Simulation summary

1. 1T-titanium(IV) selenide, +4.5% shear strain between [1-100] and [0001]: PBEsol+DMFT maximum long-time d-shell magnetic moment in the paramagnetic phase 0.000 μ_B, max. d-shell μ_inst 1.471 μ_B, effective mass enhancement 1.096
2. Cd₂RuZn₃ (space group R-3m): PBEsol+DMFT maximum long-time d-shell magnetic moment in the paramagnetic phase 0.093 μ_B, max. d-shell μ_inst 1.320 μ_B, effective mass enhancement 1.089
3. Mo₂Ru₃Ni (space group P-6m2): PBEsol+DMFT maximum long-time d-shell magnetic moment in the paramagnetic phase 0.253 μ_B, max. d-shell μ_inst 1.760 μ_B, effective mass enhancement 1.346
4. Ni₂In₃ (space group P-3m1): PBEsol+DMFT maximum long-time d-shell magnetic moment in the paramagnetic phase 0.049 μ_B, max. d-shell μ_inst 0.953 μ_B, effective mass enhancement 1.213
5. TiRhPt (space group P6₃/mmc): PBEsol+DMFT maximum long-time d-shell magnetic moment in the paramagnetic phase 0.112 μ_B, max. d-shell μ_inst 1.556 μ_B, effective mass enhancement 1.114
6. CrHfWN₃ (space group P3m1), on the lattice of CrTiWN3: PBEsol+DMFT maximum long-time d-shell magnetic moment in the paramagnetic phase 0.523 μ_B, max. d-shell μ_inst 1.947 μ_B, effective mass enhancement 1.411
7. TaWRu₄ (space group Cmmm): PBEsol+DMFT maximum long-time d-shell magnetic moment in the paramagnetic phase 0.180 μ_B, max. d-shell μ_inst 1.529 μ_B, effective mass enhancement 1.234
8. La₂Cr₂O₃Se₂ (space group I4/mmm), on the lattice of La2Cr2O3S2: PBEsol+DMFT maximum long-time d-shell magnetic moment in the paramagnetic phase 3.801 μ_B, max. d-shell μ_inst 3.878 μ_B
9. V₂Ru₃Zn (space group P4/mmm), -2.4% uniaxial strain along [001]: PBEsol+DMFT maximum long-time d-shell magnetic moment in the paramagnetic phase 0.126 μ_B, max. d-shell μ_inst 1.781 μ_B, effective mass enhancement 1.227
10. HfVTi2S8 (space group P3m1), on the lattice of HfZrTi2S8: PBEsol+DMFT maximum long-time d-shell magnetic moment in the paramagnetic phase 0.974 μ_B, max. d-shell μ_inst 1.915 μ_B, effective mass enhancement 1.885
11. MnGaGe (space group P4/nmm), +2.25% shear strain between [110] and [001]: PBEsol+DMFT maximum long-time d-shell magnetic moment in the paramagnetic phase 2.416 μ_B, max. d-shell μ_inst 2.904 μ_B
12. Cu3V2O8 (space group P-1): PBEsol+DMFT maximum long-time d-shell magnetic moment in the paramagnetic phase 0.833 μ_B, max. d-shell μ_inst 0.938 μ_B